r²SCAN+U gives Ni2InAlO5 (C2/m, #12) a theoretical least direct gap of 2.43 eV.

HSE gives silicon ditelluride (SiTe2) (Ibam, #72) a theoretical band gap of 0.42 eV.

r²SCAN predicts that Sc3NbN4 (R-3m, #166) has a density of 5.34 g/cm³, an energy above competing phases of -1 meV/atom, a cohesive energy of 6.74 eV/atom and a states at Fermi level of 0.06 per eV per atom.

r²SCAN+rVV10 gives TeSO (P-62m) a volume of 23.8 Å³/atom.

r²SCAN+rVV10 gives Y3CuAs2O2 (Cmmm, #65) a formation energy of -2.15 eV/atom.

r²SCAN+rVV10 gives Au2SbSe3 (C2/c, #15) a theoretical least direct gap of 0.57 eV.

HSE gives SrMgTe2 (I-42d, #122) a volume of 36.6 Å³/atom.

r²SCAN+rVV10 predicts that Cd5SeS4 (R3m) has a magnetic moment of 0.00 μB/atom.

r²SCAN predicts that BABF (BaAl(BO3)F2) (P-62c, #190) has a magnetic moment of 0.00 μB/atom.

r²SCAN predicts that AlRuO3 (I4/mmm, #139) has a volume of 10.5 Å³/atom.

r²SCAN+rVV10 gives CrTi3Se6S2 (P-3m1) a theoretical band gap once filled with Mg of 0.00 eV.

r²SCAN+U gives Fe2AlVO6 (R3, #146) a volume of 9.7 Å³/atom.